DFT results

compound & space group & system & lab value & method & remark & result \\
\hline
monoclinic Pt-In compound PtIn5 & C2/m & - & - & DFT (PBEsol) & - & density of states within about 0.4 eV of the Fermi level 0.257 states/eV per atom \\
CaIrO3 & P6322 & Sb substituting for Ir, 1 in 6 & - & AM05 & - & density of states within about 0.4 eV of the Fermi level 0.386 states/eV per atom \\
TiMnIrSn & F-43m & neutral Ir-on-Sn antisite, 32-atom cell & - & DFT (PBEsol) & - & net spin moment of the cell 1 μB; largest spin moment on one atom 0.320 μB \\
tetragonal Cu-Sn compound CuSn4 & P4/nbm & - & - & PET-OMat-S (machine-learned potential) & - & shear modulus (Hill average) 16.67 GPa; Young's modulus (Hill average) 44.56 GPa; elastic constant C11 79.46 GPa; elastic constant C12 25.93 GPa; elastic constant C13 34.60 GPa; elastic constant C33 60.49 GPa \\
monoclinic Ta2WGe3Si3 & C2 & (001) face, 13.2 Å film & - & DFT (PBEsol) & - & density of states within about 0.2 eV of the Fermi level 0.573 states/eV per atom \\
ZnGeO3 & Pnma & - & - & MACE-MPA-0 (machine-learned potential) & - & volume 9.7 Å³ per atom \\
trigonal CsMnO6At & P312 & neutral interstitial Cs, 27-atom cell, from the pure elements & - & DFT (PBEsol) & - & defect formation energy -2.52 eV \\
hexagonal Sc3RhGa3Si2 (scandium rhodium gallium silicide) & P-62m & (10-10) face, 11.3 Å film & - & HSE12 & doubtful: it includes the strain energy of another functional's geometry & surface energy 1.45 J/m² \\
monoclinic Ti11PbAl4O2 (titanium lead aluminum oxide) & Pm & close pair & - & HSE06 hybrid DFT & doubtful: it includes the strain energy of another functional's geometry & interaction energy of the pair (negative for attraction) -0.204 eV \\
BaPdZnAl & R3m & (11-20) surface, 6.5 Å film & - & DFT (PBEsol) & - & work function 2.48 eV \\
tetragonal Ag-Cu compound AgCu3 & P4/mmm & - & - & HSE06 hybrid DFT & - & density of states within about 0.2 eV of the Fermi level 0.229 states/eV per atom \\
monoclinic strontium titanate (SrTiO3) & P21/m & (100) face, 21.5 Å film & SrTiO3 (Pm-3m): electron affinity = 3.9 eV & OFR2 & - & electron affinity 1.78 eV \\